CrCsTe₂ (R3̄m, No. 166) by DFT-r2SCAN => electron DOS mass 3.24 m0, effective electron mass m_n* in the direction of lowest mass 0.52 m0, electron effective mass in the heaviest direction 36.31 m0, vertical energy gap from the conduction band edge to the next band up 0.83 eV, density of states effective mass of holes m_dh 1.84 m0, hole effective mass in the lightest direction 0.60 m0
Li₂P₂Rh (Cmc2₁, No. 36) by DFT-r2SCAN => E_form -0.8 eV per atom
AsKSn (P6₃mc, No. 186), temperature: 600, doping: 20 by r²SCAN's bands with HSE06's correction to the gap (with spin-orbit coupling) => calculated band gap with SOC (negative for band overlap) 0.87 eV
Bi2O2Se (I4/mmm) by r²SCAN+rVV10 => min ω_opt(Γ) 40 1/cm, max. Gamma-point phonon frequency (incl. LO/TO splitting) 519 1/cm, mean infrared-active phonon frequency 43 1/cm
thallium tetrafluoroaluminate (Cmcm, No. 63) by DFT-HSE06 (remark: without LO-TO splitting) => ω_max(Γ) 639 1/cm
Cs2TlBiH2 (Imm2), gap: own, wavelength: 589, thickness: 500 by DFT-r2SCAN => Δn at 589 nm 0.949
Ga₂Rh₃Zr (P3̄m1, No. 164) by DFT-r2SCAN => E_form -0.8 eV per atom
AlGa (Aem2, No. 39) by DFT-r2SCAN => magnetization M 0.0 μB per atom
Ba₂I₆Sn (P3̄, No. 147) by DFT-HSE06 => calculated energy gap 2.8 eV
CIY₂ (P6₃/mmc, No. 194) by r²SCAN+rVV10 => solar-weighted absorptance of a planar surface 66 %, Q_LSP (−ε′/ε″) at 633 nm 0.00, spectral reflectance at 633 nm 27 %
BaNiSn₂ (Cmcm, No. 63) by DFT-r2SCAN => volumetric mass density 6.86 g/cm³, energy above the convex hull of competing phases 31 meV/atom, cohesive energy E_c 3.82 eV per atom, electronic DOS g(E_F) 0.58 per eV per atom
α-cristobalite silicon dioxide by r²SCAN, averaged at 300 K => average effective mass of holes 2.46 m0